Calculated properties

tetragonal AsBaLi2P (I4mm) by SCAN0 → average volume per atom 20.7 Å3/atom